Calculations on TlBiCuCl6 in C2, #5 with r2SCAN+rVV10 yield a dNN(Cu–Cl) of 2.29 Å, a dNN(Bi–Cl) of 2.62 Å and a dNN(Tl–Cl) of 3.09 Å.

Calculations on CsCaCuF6 in Imma, #74 with r2SCAN meta-GGA yield a dNN(Cu–F) of 1.88 Å, a dNN(Ca–F) of 2.20 Å and a dNN(Cs–F) of 3.01 Å.

Calculations on PuNiGa in P-62m with r2SCAN meta-GGA yield a dNN(Ni–Ga) of 2.53 Å and a dNN(Pu–Ni) of 2.82 Å.

With r2SCAN+rVV10, we obtain for C5H11IN2OS in P-1, #2 a dNN(H–I) of 2.56 Å.

With r2SCAN meta-GGA, we obtain for Sc6FeRh5 in Immm, #71 a dNN(Sc–Fe) of 2.73 Å and a dNN(Sc–Rh) of 2.75 Å.

Calculations on Na2(NH3)3BC3N3 in Cmc2_1, #36 with r2SCAN+rVV10 yield a dNN(N–H) of 1.02 Å, a dNN(C–N) of 1.17 Å, a dNN(B–C) of 1.50 Å and a dNN(Na–N) of 2.39 Å.

With r2SCAN meta-GGA, we obtain for Fe2Ni8Sn in C2/m, #12 a Ni–Ni nearest-neighbor distance of 2.42 Å, a dNN(Fe–Ni) of 2.43 Å and a dNN(Ni–Sn) of 2.57 Å.

With r2SCAN meta-GGA, we obtain for BaHgP2O7 in P-1 a dNN(P–O) of 1.50 Å, a dNN(Hg–O) of 2.19 Å and a dNN(Ba–O) of 2.70 Å.

With r2SCAN+rVV10, we obtain for Cs2HgSnCl6 in Fm-3m, #225 a dNN(Hg–Cl) of 2.66 Å, a dNN(Sn–Cl) of 2.73 Å and a dNN(Cs–Cl) of 3.81 Å.

Calculations on Ca2RhIrGe2 in Ibam, #72 with r2SCAN meta-GGA yield a dNN(Ir–Ge) of 2.50 Å, a dNN(Rh–Ge) of 2.52 Å and a dNN(Ca–Rh) of 3.05 Å.

With r2SCAN+rVV10, we obtain for Ti4SnTe8 in F-43m, #216 a dNN(Ti–Te) of 2.72 Å and a dNN(Sn–Te) of 2.79 Å.

Calculations on Y3FeB7 in Cmcm, #63 with r2SCAN meta-GGA yield a B–B nearest-neighbor distance of 1.70 Å, a dNN(Fe–B) of 2.26 Å and a dNN(Y–B) of 2.61 Å.

Calculations on Ba2HgB2S6 in C2/m, #12 with r2SCAN meta-GGA yield a dNN(B–S) of 1.79 Å, a dNN(Hg–S) of 2.65 Å and a dNN(Ba–S) of 3.22 Å.

Calculations on GdYC2I2 in Cm with r2SCAN+rVV10 yield a C–C nearest-neighbor distance of 1.32 Å, a dNN(Y–C) of 2.34 Å, a dNN(Gd–C) of 2.37 Å, a dNN(Y–I) of 3.09 Å and a dNN(Gd–I) of 3.11 Å.

With r2SCAN+rVV10, we obtain for Ca2Sn2Bi3 in C2/m, #12 a Sn–Sn nearest-neighbor distance of 2.89 Å, a dNN(Sn–Bi) of 2.91 Å and a dNN(Ca–Bi) of 3.30 Å.

Calculations on CdC4O4·2H2O in P21/c with r2SCAN+rVV10 yield a dNN(H–O) of 0.98 Å, a dNN(C–O) of 1.25 Å and a dNN(Cd–O) of 2.22 Å.